crystal  symmetry  case  theory  ratio of the best direction's lattice thermal conductivity to the worst's at 300 K by the Boltzmann equation in r2SCAN  mean width of the phonons, as a share of their frequency, at 300 K by the Boltzmann equation in r2SCAN [%]  share of the lattice thermal conductivity that is tunnelling between modes at 300 K by the Boltzmann equation in r2SCAN [%]
VCsF3  No. 194  temperature: 300  Boltzmann equation in r2SCAN  6.96  5.60  9.00